First-principles data

## gas-phase DEA channel HfCl2(OH) + e⁻ → HfCl2 + OH⁻
r2SCAN-D4//ωB97X-D3(BJ) results
remark: not checked against measurements
thermochemical onset at 0 K: 4.20 eV